- gas-phase ion-pair formation e⁻ + MoCp(CO)2(NO) → Mo(CO)2(NO)⁺ + Cp⁻ + e⁻: r2SCAN-D4//ωB97X-D3(BJ) (remark: not checked against measurements) thermochemical threshold energy at 0 K 10.02 eV
- In-Ga-Zn oxide (amorphous, 4:2:3 metal atomic ratio), O vacancy (charge +1; the missing O was bonded to 1 In, 1 Ga and 2 Zn; nearest metals Ga at 1.7 Å, Zn at 2.1 Å, Zn at 2.2 Å, In at 2.4 Å and Zn at 3.5 Å): HSE (remark: not checked against measurements; a learned potential made the glass) energy relative to the mean of the two neighbouring charge states (positive if this form is never stable) 0.77 eV
- the reaction MoO3* → MoO2* + O* on Mo(110): harmonic transition-state theory on RPBE//rev-vdW-DF2 log10 of the forward rate constant in s⁻¹ (200 °C) 8.4, log10 of the forward rate constant in s⁻¹ (300 °C) 9.1, log10 of the forward rate constant in s⁻¹ (400 °C) 9.6, log10 of the backward rate constant in s⁻¹ (300 °C, per site at unit coverages) 3.4, log10 of the reaction probability per collision from the gas (300 °C) 0.0
- O vacancy with 2 La in place of Hf and Zr beside it near the interface of orthorhombic Hf0.5Zr0.5O2(100) on amorphous SiO2, 0.3 Å into the orthorhombic Hf0.5Zr0.5O2 from interface 1: HSE (remark: one site in one model) net spin moment (charge state 0) 0.00 μB
- excess In atom in non-crystalline Si3N4, charge +3, mean over cells' lowest sites: r²SCAN (remark: a learned potential made the glass; the guest binds to a flaw of the glass in some cells) Bader charge of In 1.70 e, net spin moment 0 μB
- hydroxylated α-Al2O3(0001), with 15.3 bridging OH per nm², band of the Mo-Cl stretch of Cl bonded to Mo (2 modes per cell) at the reacting site after the step O-H* + MoCl5 → O-MoCl4* + HCl, 1.4 nm² cell: rev-vdW-DF2 (remark: the product may have lower forms) mean length of the stretching bonds 2.342 Å
- fcc Ir(110) with a single Cl adatom per supercell, 125 Å² surface cell: PBEsol + Boltzmann transport (remark: the same calculation in r2SCAN missed its lab check) diffuseness 1 - p of electron scattering (share of drift momentum lost, 0 if specular) 0.560, added resistivity times thickness per surface of a thick film (averaged over current directions) 3.89 μΩ cm nm, added resistivity times thickness per surface of a thick film (current along [1-10]) 2.95 μΩ cm nm, added resistivity times thickness per surface of a thick film (current along [001]) 4.83 μΩ cm nm, diffuse-scattering cross-section per defect 9.0 Å², rise in resistivity times thickness over the clean surface's, scaled to one defect per nm² 0.62 μΩ cm nm
- gas-phase reaction LaCp3(thf) → LaCp3 + THF, thf: tetrahydrofuran: r2SCAN-D4//PBE0-D3(BJ) (remark: not checked against measurements) bond dissociation enthalpy at 298 K 72.9 kJ/mol